WH [P63/mmc], -4.5% biaxial strain in the (0001) plane by HSE06 (remark: without LO-TO splitting) => highest optical phonon frequency at Γ 1150 1/cm
BaInP [P3m1, #156] by N12 (remark: doubtful) => electron effective mass 1.44 m_0
V₂Nb₄C₃ [P3̄m1, #164] by PET-OMAD-S (machine-learned potential) => minimum optical phonon frequency ω_min at the Γ point (imaginary modes negative) 39.07 1/cm
potassium monouranate [I4/mmm, #139] by HSE06 => formation energy -2.8 eV atom⁻¹; vs experiment: formation enthalpy = -451.39 kcal/mol (298 K, solution-reaction calorimetry)